With PBE, we obtain for Al4As3P (Pm) a calculated band gap of 1.35 eV. Calculations on a 2D sheet of MoNbS4 (Cm) (number of layers: 1) with r2SCAN+D3(BJ) yield a calculated band gap of 0.00 eV. Calculations on a 2D sheet of MoAsBr (R3m) (number of layers: 1) with LDA yield a calculated band gap of 0.67 eV. Calculations on CaSO4 (F-43m) with PBE yield a calculated band gap of 5.03 eV.